DFT results

- Nb4AsP3 in P1: GGA-PBE energy relative to the C2 order -3.390 meV/atom